Computed values

Crystal & System & Functional & Remark & Result \\
\hline
underdense amorphous InGaZnO$_4$ of density 5.53 g/cm³ & Ga atom (bonded to 4 O at 1.82 to 1.91 Å), sample 2, generated by quenching, no defect introduced & DFT (r2SCAN) & such values missed their lab check; a learned potential made the glass & quadrupole coupling C_Q of ⁷¹Ga -16.6 MHz; field-gradient asymmetry η 0.49 \\
Ga$_2$O$_3$ in the amorphous state & Ga atom (with a share of the trapped electrons; neighbours O at 1.87, 1.87 and 1.97 Å; nearest metal Ga at 2.45 Å; 1.27 Å from the defect) at an O vacancy (charge 0; the missing O was bonded to 3 Ga; nearest metals Ga at 1.3 Å, Ga at 1.7 Å, Ga at 3.0 Å, Ga at 3.2 Å and Ga at 3.3 Å) & DFT (r2SCAN) & such values missed their lab check; a learned potential made the glass; includes a lasting rearrangement of the glass & quadrupole coupling C_Q of ⁷¹Ga 20.9 MHz; field-gradient asymmetry η 0.58 \\
indium gallium oxide (amorphous, 1 In per 2 Ga) & Ga atom (bonded to 5 O at 1.84 to 2.10 Å), sample 1, generated by quenching, no defect introduced & LAK on r2SCAN geometries & such values missed their lab check; a learned potential made the glass & quadrupole coupling C_Q of ⁷¹Ga -13.8 MHz \\
a-InGaZnO (In:Ga:Zn = 1:3:2) & Ga atom (bonded to 4 O; 3.68 Å from the defect) at interstitial H (charge -1; as H on metal; nearest metals Ga at 1.6 Å, Ga at 2.5 Å, Zn at 2.8 Å, Zn at 2.9 Å and Zn at 3.4 Å) & HSE06 on r2SCAN geometries & such values missed their lab check; a learned potential made the glass; usually not the lowest form at this charge; includes a lasting rearrangement of the glass & quadrupole coupling C_Q of ⁷¹Ga 20.1 MHz \\
indium gallium oxide (amorphous, 1 In per 1 Ga) & Ga atom (bonded to 5 O; 3.80 Å from the defect) at interstitial H (charge -1; as H on metal; nearest metals In at 1.8 Å, Ga at 2.1 Å, In at 2.3 Å, Ga at 3.3 Å and In at 3.4 Å) & DFT (r2SCAN) & such values missed their lab check; a learned potential made the glass; usually not the lowest form at this charge & quadrupole coupling C_Q of ⁷¹Ga 11.2 MHz; field-gradient asymmetry η 0.58 \\